| formula | symmetry | system | theory | remark | result |
|---|---|---|---|---|---|
| 4H-SiC | - | rhodium at an interstitial site, net spin 2 μB at charge +1 and 1 μB at charge 0, in a metastable form at charge 0 | HSE | the spin is unsure; such energies were too low in their lab check | vertical emission energy for radiative capture of an electron by the defect in charge state +1 0.49 eV; E_opt (vertical), electron photoionization to the conduction band from charge 0 2.57 eV; vertical emission energy for recombination of a valence band hole with the defect in charge state 0 0.57 eV; vertical photoionisation energy for hole release from charge state +1 2.65 eV |
| amorphous SiO2 with 4.1 OH per nm² | - | band of the twist of CH2 bonded to C and N (mixed with the rock of CH3 bonded to C; 3 modes per cell) at the reacting site before the step O-H* + O-Hf(NEtMe)3* → (O)2Hf(NEtMe)2* + HNEtMe (earlier: Hf(NEtMe)4 binds at O-H and loses NEtMe as HNEtMe), 1.5 nm² cell | r2SCAN+rVV10 | one small patch, and a learned potential made the glass | contrib. of named motion to band 66 % |
| wurtzite ZnO | P63mc | N on O's site, charge +1, spin 1, about C1 symmetry, nucleus: O with 4 Zn at 1.92 to 2.00 Å, 3.18 Å from the atom with the most spin | HSE | this charge is never the stable one | smallest-magnitude principal value of the ¹⁷O hyperfine tensor 1.01 MHz; intermediate-magnitude principal value of the ¹⁷O hyperfine tensor 1.05 MHz; ¹⁷O A-tensor eigenvalue of largest magnitude -12.3 MHz; core-polarisation term of the isotropic ¹⁷O HFCC 3.62 MHz |
| clean Mo(110) surface | - | reaction tBuCOOH → C5H9O* + O* + H* (in which further bonds part too; tBuCOOH = pivalic acid), 1.12 nm² cell | optB88-vdW//r2SCAN+rVV10 | not checked against measurements; other bonds change too | ΔE_rxn (separated reactants → adsorbed products) -4.30 eV |
| ScF₃(100) surface at a six-coordinate site | - | reaction Sc* + 3 F* + 3 SiCl4(g) → Sc vacancy + ScCl3(g) + 3 SiFCl3(g) at a top Sc atom (originally bonded to 6 F), 1.62 nm² cell | r2SCAN+rVV10 | this method missed its lab check on which materials etch; includes a rearrangement of the surface; the vacancy's form may be peculiar to r2SCAN+rVV10 | overall reaction energy per atom removed 3.34 eV |
| PbTe | Fm-3m | coherent twin boundary through the cations on (111) | r²SCAN | not checked against measurements | fault energy per unit area 211 mJ/m² |
| InGaZnO₄ (amorphous) | - | In atom (bonded to 4 O and 1 H; to 4 O without the defect; 2.16 Å from the defect) at an O vacancy holding one H (charge -1; as H on metal; the missing O was bonded to 2 In and 1 Ga; nearest metals In at 1.9 Å, In at 2.5 Å, Ga at 3.1 Å, Ga at 3.7 Å and Ga at 3.8 Å) | r²SCAN | not checked against measurements; a learned potential made the glass; it may ionize in a larger cell; metals trap two of the electrons, and in HSE06 such forms are almost never as stable as charge +1; without the cell's charged background, about 0.2 eV higher per unit of positive charge; with the core hole its sign may differ | initial-state In 1s core-level binding energy shift relative to the In average in the defect-free film 0.20 eV; change in the atom's initial-state In 1s binding energy on introducing the defect 0.34 eV |
| clean Ru(0001) surface | - | inhibitor layer of butylphosphonic acid (bound by BuPO3H2 → PC4H10O3* + ½ H2), 1.57 nm² cell | optB88-vdW//r2SCAN+rVV10 | r2SCAN+rVV10 missed its lab check on layers' densities and losses | saturation density of molecules, until sites are exhausted or further molecules bind over 1.7 eV more weakly than the first 5.7 molecules per nm² |
| beta-Si₃N₄ | #176 | tantalum at an interstitial site, charge +3, spin 1, about S6 symmetry, nucleus: N with 3 Si at 1.78 to 1.80 Å and 1 Ta at 2.34 Å, 2.34 Å from the atom with the most spin, mean of 6 alike | r2SCAN on HSE06 geometries | - | ¹⁴N nuclear quadrupole coupling constant -0.90 MHz; spin-up minus spin-down electron count in the atom's Voronoi cell 0.029 electrons |
| HfCl₄ on fluorinated α-Al₂O₃(11̄02) with 8.2 nm⁻² terminal F and 8.2 nm⁻² bridging F | - | coverage 0.82 per nm², reacted: split into HfCl3 (on F) and Cl (on Al), 1 Hf-Cl bond opened | rev-vdW-DF2//r2SCAN+rVV10 | not checked against measurements; the surface is metastable, as it has a lower form; other products may be lower | adsorption energy of the reacted state relative to the gas-phase molecule (negative if exothermic) -1.77 eV |
| thermal ALD recipe for Rh on Rh(111) (Rh(acac)(cod)/purge/NH₃/purge/H₂/purge) | - | doses: 10 Pa for 2 s then 100 Pa for 10 s then 100 Pa for 10 s, with 5 s purges, acac: acetylacetonate, cod: 1,5-cyclooctadiene | a mean-field microkinetic model on rev-vdW-DF2 (worse than guessing on published processes) | this model missed its lab check; the model has no sink for the precursor's carbon, so any that stays limits growth; no growth of Rh, with solid C favoured; that may be false, as this functional puts deposition too far uphill; not yet steady | net Rh atom uptake per ALD cycle at 200 °C 0.0063 atoms/nm² |
| germanium Ge-Ge bond oxidation (aqueous, oxidizer H₂O₂, cluster model GeHF₂-GeH₃) | - | 3 further explicit waters, etchant at 1 mol/L, multistep oxidation | r2SCAN-D4/SMD//B3LYP-D4 | this method missed its lab check | Gibbs free energy of the reactant complex relative to the separated reactants at 25 °C 19.8 kJ mol⁻¹; Gibbs energy change at 25 °C on going from the separated reactants to transition state 1 (Ge-O formation accompanied by 2 H transfers) 40.4 kJ mol⁻¹; G(adduct intermediate) − G(separated reactants) at 25 °C 32.8 kJ mol⁻¹; ΔG(TS2) vs. separated reactants (Ge–O formation, Ge–Ge and O–O scission, H transfer, 25 °C) 68.7 kJ mol⁻¹; Gibbs free energy change from the separated reactants to the product complex at 25 °C -358.3 kJ mol⁻¹ |
| oxygen vacancy (V_O) close to the interface between amorphous Al₂O₃ and amorphous In₃GaZn₂O₈ | - | 1.4 Å into the amorphous In3GaZn2O8 from interface 2, at a site bonded to 1 Ga + 2 In + 1 Zn, Fermi level at the VBM of amorphous In3GaZn2O8, against O2 molecules | HSE | one site in one model; not converged with the cell's size; a lower structure may be missing; not checked against measurements | ΔHf (q = +2) -0.70 eV |
| the reactant complex of the gas-phase ligand exchange Ru(dmpd)2 + AlH3 → RuH(dmpd) + AlH2(dmpd) | - | singlet; dmpd: 2,4-dimethylpentadienyl | ωB97X-D3(BJ) | - | length of the Ru–C bond that is cleaved in the reaction 2.18 Å; ruthenium-carbon bond order from Mayer analysis for the bond that the reaction breaks 2.73; length of the Al–H bond that is cleaved in the reaction 1.61 Å; aluminum-hydrogen bond order from Mayer analysis for the bond that the reaction breaks 0.91; Ru–H distance (bond formed in the reaction) 3.51 Å; Ru–H Mayer BO (bond made in the reaction) 0.04 |
| Al₃Sc(111) slab with Al/Sc termination and a CN adsorbate layer | - | 1.16 nm² cell | RPBE//rev-vdW-DF2 | not checked against measurements; the surface itself rearranges; at best metastable in rev-vdW-DF2; may be far too high, as forms that rebuild the surface were set aside | E_f/adsorbate (mean) at 10.3 per nm², gas references CH₄, NH₃ and H₂ 2.98 eV |
| AlH₂⁺ + NCO⁻ channel in the electron-impact ion-pair dissociation of gas-phase AlH₂(NCO) | - | - | ωB97M-V//ωB97X-D3(BJ) | not checked against measurements | 0 K thermochemical limit for the reaction 8.86 eV |
| gaseous Nb(SH)2⁻ | - | quintet, anion of: bis(sulfanyl)niobium | r2SCAN-D4//ωB97X-D3(BJ) | the singlet is spin-contaminated, so the true gap may differ much; a ground state's spin is unsure | spin-splitting energy E_singlet − E_quintet (no ZPE) 0.49 eV |
| amorphous indium gallium zinc oxide with an atomic ratio of In:Ga:Zn = 2:1:2 | - | In atom (neighbours O at 2.08, 2.09, 2.10 and 2.10 Å; nearest metal Zn at 3.19 Å; 4.7 Å from the defect) at an O vacancy (charge +1; the missing O was bonded to 1 In, 1 Ga and 1 Zn; nearest metals Ga at 1.7 Å, Zn at 2.0 Å, In at 2.1 Å, In at 3.3 Å and Zn at 3.4 Å) | r²SCAN | a learned potential made the glass; the structure isn't a minimum in HSE06; this form is never the stable one in HSE06 | local s spin magnetization inside the PAW sphere 0.002 electrons; p-orbital spin population in the atom's PAW sphere 0.001 electrons; net spin of d character in the atom's projector augmented-wave sphere 0.001 electrons |
| reaction Co(EtCp)2(g) + 4 SiH3Cl(g) → CoSi2(s) + 2 cyclo[C(CHCH3)CHCHCHCH](g) + 2 SiCl2(g) + 7 H2(g) | - | - | ωB97M-V with measured sublimation enthalpies and rev-vdW-DF2's formation energy of the solid | this method missed its lab check | heat of reaction at 298 K (ΔH) 2.66 eV |
| wurtzite BeO | - | zirconium-for-beryllium substitution | HSE | a further charge may be stable | highest stable charge state 2 e; lower limit of the stable charge states -4 e |
| gaseous Al2Me6 | - | name: trimethylaluminium dimer | ωB97M-V//ωB97X-D3(BJ) | not checked against measurements; unsure, as CCSD(T) disagrees | E(neutral) − E(anion) at the rearranged anion geometry 2.31 eV |
| La₂Rh₇ | #166 | r2SCAN structure | r2SCAN+SOC | - | Sharvin conductance per unit area through the (0001) plane 0.343 ×10¹⁵ S/m²; Sharvin conductance per unit area through the (101̄0) plane 0.569 ×10¹⁵ S/m²; Sharvin conductance per unit area through the (112̄0) plane 0.583 ×10¹⁵ S/m²; Sharvin conductance per unit area through the (101̄1) plane 0.566 ×10¹⁵ S/m² |
| wurtzite ZnO with Cd on 4.17% of the cation sites | - | stress-free, one quasi-random Zn46Cd2O48 cell, lowest unconstrained path found for polarization reversal in 48 formula units | r²SCAN | not checked against measurements | polarisation switching barrier 58.9 meV per formula unit |
| a-InGaO (In:Ga = 3:1) | - | O atom (bonded to 2 In and 1 Ga; 2.23 Å from the defect) at interstitial H (charge +1; as a hydroxyl; nearest metals In at 2.5 Å, In at 2.7 Å, In at 2.7 Å, In at 2.9 Å and In at 3.2 Å) | r²SCAN | such values missed their lab check; a learned potential made the glass | ¹⁷O quadrupolar coupling constant C_Q 4.87 MHz; asymmetry ηQ of the quadrupole coupling tensor 0.39 |